crystal, space group, theory, absorption cross section per unit volume of a small sphere in water from 400 to 700 nm [μm²/μm³], absorption cross section per unit volume of a small sphere in water from 700 to 1350 nm [μm²/μm³]
Mg-Rh-Ga compound MgRh4Ga3, No. 166, DFT-r2SCAN, 15, 6.1
Y-Au-Ga-Al compound YAu4GaAl2, No. 166, DFT-r2SCAN, 14, 3.9
CaAu8Bi3, R3m, DFT-r2SCAN, 12, 3.5
V, No. 51, DFT-r2SCAN, 10, 4.7
SrPd12Si6 (strontium palladium silicide), No. 166, DFT-r2SCAN, 21, 6.1
Sr-Ni-Ga compound Sr2Ni2Ga3, No. 12, DFT-r2SCAN, 20, 7.8
Hf-Ti compound Hf3Ti, No. 25, DFT-r2SCAN, 12, 4.1
Y3In2Te6 (yttrium indium telluride), No. 12, r2SCAN+rVV10, 5.7, 2.4